Calculated properties

Crystal  System  Theory  Remark  Result
electron-induced heterolytic dissociation Ru(CO)2 → Ru(CO)⁻ + CO⁺ in the gas phase  -  B2GP-PLYP-D3(BJ)//ωB97X-D3(BJ)  not checked against measurements; spin-contaminated  minimum energy thermochemically required for the reaction at 0 K 15.04 eV
clean tungsten (110) surface  reaction C4H7O* + H2O → butanal + OH* at a full inhibitor layer of butanal (bound by butanal → C4H7O* + ½ H2; 4.0 per nm²), 1.48 nm² periodic slab model  r2SCAN+rVV10  -  H–C separation at the saddle point for the bond that forms 1.45 Å; dTS(O–H) of the bond cleaved in the reaction 1.17 Å; smallest of the 4 scissile carbon–tungsten bond distances at the transition state 2.28 Å; longest of the 4 scissile C–W bond lengths in the TS geometry 2.55 Å; dTS(O–W) of the bond cleaved in the reaction 2.02 Å; lower bound on the imaginary frequency along the reaction coordinate at the transition state 1048 1/cm
the gas-phase protolysis Ru(EtCp)2 + N2H4 → Ru(NH2NH)(EtCp) + EtCpH  EtCpH: 1-ethylcyclopentadiene  ωB97X-D3(BJ)  -  distance between the Ru and C atoms of the reacting bond in the first reactant 2.16 Å; BO_Mayer(Ru–C) of the reacting bond in reactant 1 2.42; Ru Hirshfeld charge (first reactant) 0.30 e; separation between the H and N atoms of the second reactant's reacting bond 1.02 Å; Mayer bond order of the reacting H-N bond in the second reactant 0.99
free-standing (001) slab of polar orthorhombic (Pca21) ZrO2 with 2 cation layers  polar axis [001], adsorbed species: OH⁻ (positive face) and H⁺ (negative face), 1 each per 27 Å²  r2SCAN+rVV10  not checked against measurements; it may have no barrier to the lower form; only metastable  polar displacement at the film center normalized to the bulk value (along the bulk polar direction) 116 %; in-plane polar displacement of cations relative to anions at the film centre (magnitude) 0.075 Å; mid-film polar displacement δz (cations relative to anions, z toward the positive face) 0.335 Å